[PET-OMat-S (machine-learned potential)] VB3 (space group C2/m), neutral vacant B site (7-fold site), 24-atom supercell, V-rich conditions: formation energy = 1.58 eV
[LDA] Ga4Al6P5Sb5 (space group P1), neutral Sb vacancy (site 3 of 5), 40-atom cell, from the pure elements (remark: doubtful: it includes the strain energy of another functional's geometry): formation energy = 3.27 eV